First-principles data

Within HSE06, rhombohedral PtLa₃K₃O₈ in R3̄m, rhombohedral is found to have a computed bandgap of 3.11 eV. trigonal UMnI₆ in P3̄1m, trigonal was studied in HSE06, where its computed bandgap equals 2.41 eV. hexagonal Ag₂CuMg₃Y₃ in P6̄2m, hexagonal was studied in r²SCAN, where its computed bandgap equals 0.00 eV. C15H11FN2O3S in P-1 was studied in r2SCAN+rVV10, where its computed bandgap equals 2.72 eV.